Calculations on polar orthorhombic (Pca21) HfO2 with Ce on 6.25% of the cation sites (film orientation (111), -3% biaxial strain, Hf30Ce2O64 simulation cell, one quasi-random structure) with HSE06 on r2SCAN+rVV10 geometries (remark: not checked against measurements) yield a calculated band gap (counting any defect levels) of 4.16 eV.

Calculations on V/N co-substituted rutile TiO2 (1 Ti-site V and 1 O-site N per 8 f.u.) (stress-free Cm structure, most stable atomic arrangement found) with DD-PBE0 on r2SCAN+rVV10 geometries (remark: not checked against measurements) yield a calculated band gap of 2.73 eV.

With r2SCAN+rVV10, we obtain for vacancy-compensated Ca-doped ZrO2 (monoclinic, P21/c) with 3.12% Ca on cation sites and 1.56% vacancies on O sites (+3% biaxial strain relative to the polar phase's (001) plane, lowest-energy orientation for this phase, one Zr31CaO63 SQS cell) (remark: not checked against measurements) a calculated band gap (counting any defect levels) of 4.13 eV.

With HSE06 on r2SCAN+rVV10 geometries, we obtain for a superlattice built from repeated rutile TiO2/GeO2 (110) bilayers (2 and 2 cation planes in turn, stress-free, space group Pmma) (remark: not checked against measurements) a calculated band gap of 3.35 eV.

With r2SCAN+rVV10, we obtain for Be:HfO2 in the non-polar Pbcn phase, with Be on 6.25% of cation sites and compensating V_O on 3.12% of O sites (fully relaxed, single Hf30Be2O62 SQS) (remark: not checked against measurements) a calculated band gap (counting any defect levels) of 4.60 eV.

With HSE06, we obtain for m-HfO2 (space group P21/c) with substitutional Al at 3.12% of cation sites and F at 1.56% of anion sites (fully relaxed, single Hf31AlO63F SQS) (remark: not checked against measurements) a calculated band gap (counting any defect levels) of 5.75 eV.

With HSE06 on r2SCAN+rVV10 geometries, we obtain for the tetragonal P42/nmc phase of ZrO2 in which cerium replaces 12.5% of the cations and fills consecutive cation planes normal to the polar phase's a axis one at a time (no applied stress or strain, modeled with a Zr28Ce4O64 cell) (remark: not checked against measurements) a calculated band gap (counting any defect levels) of 4.10 eV.

Calculations on Ca-Zr co-doped wurtzite AlN with 16.7% Ca and 16.7% Zr on the cation sites (film orientation (0001), +2% biaxial strain, Al32Ca8Zr8N48 simulation cell, one quasi-random structure) with PBEsol (remark: the same calculation in HSE06 missed its lab check) yield a calculated band gap (counting any defect levels) of 1.48 eV.

Calculations on perovskite SrTiO3 with 1 substitutional Y_Ti and 1 interstitial H in 4 formula units (energetically preferred among sampled configurations, mechanically free, P1 structure) with DD-PBE0 on r2SCAN+rVV10 geometries (remark: not checked against measurements) yield a calculated band gap of 3.83 eV.

Calculations on ZrO2:(Sc,Nb) in the polar Pca2₁ phase, on 6.25% and 6.25% of cation sites respectively (zero stress, single Zr28Sc2Nb2O64 SQS, lowest-energy unconstrained switching path found, 32 f.u. reversed) with HSE06 on r2SCAN+rVV10 geometries yield a calculated band gap (at the transition state) of 4.84 eV.

Calculations on polar orthorhombic (Pca21) Hf0.5Zr0.5O2 with Ni on 9.38% of the cation sites and compensating vacancies on 4.69% of the O sites (stress-free, one quasi-random Zr15Hf14Ni3O61 cell) with LDA (remark: not checked against measurements) yield a calculated band gap (counting any defect levels) of 0.03 eV.

Calculations on monoclinic (P21/c) HfO2 with La on 6.25% of the cation sites and compensating vacancies on 1.56% of the O sites (clamped to the polar phase's (001) plane at +2% biaxial strain, in its own lowest orientation, one quasi-random Hf30La2O63 cell) with PBEsol (remark: not checked against measurements) yield a calculated band gap (counting any defect levels) of 3.54 eV.